{"formula": "Ti2MnCo", "sg": "P4/mmm", "case": "(110) surface, 6.2 Å film", "xc": "PBE", "remark": "doubtful", "work function Φ [eV]": 4.30}